Formula  Symmetry  System  Functional  Remark  Result
MgCp2 adsorbed on amorphous SiO2 with 4.1 OH per nm²  -  not dissociated, surface concentration 0.69E14 cm-2  rev-vdW-DF2//r²SCAN+rVV10  the same calculation in r2SCAN+rVV10 missed its lab check; partly dissociated, with a bond stretched by over 18%; one small patch, and a learned potential made the glass; the surface is metastable, as it has a lower form  adsorption energy (negative if bound) -1.05 eV
4H-SiC  P63mc  Mo on Si's site, 4H polytype, quasi-cubic (k) Si site, charge +2  HSE06 (partly with r²SCAN force constants) + T-matrix  not checked against measurements; the defect's scattering is probably a little low; a charged defect's resonance can depend on the cell's size; from a small supercell, whose images affect the defect strongly  lowest resonant phonon-scattering frequency (sharp or broad, from the scattering phase shifts) 4.9 THz
a-GeSe2  -  reaction Ge-Se + H2S → Ge-SH + H-Se of one molecule with one Ge-Se bond, breaking one 2.44 Å bond, chosen for its low saddle-point energy, between an attacked Ge with 2 Se ligands and a leaving Se linking 2 Ge at an angle of 94°  r²SCAN+rVV10  not checked against measurements; a learned potential made the glass  energy of the molecule beside the bond before it reacts (relative to the free gas and the empty glass) -0.11 eV
cubic diamond (carbon)  -  vacancy–As complex (V_C–As_C), spin-polarized, total moment 1 μB at charge state 0 and 0 μB at charge state -1  HISS + one-dimensional multiphonon theory with HSE06 coupling  the carrier changes its orbital on the way; from an extrapolated curve; other routes probably dominate; such values missed their lab check badly, and real capture can be far faster  direct multiphonon capture cross-section at 300 K (hole capture at charge -1) 7e-24 cm²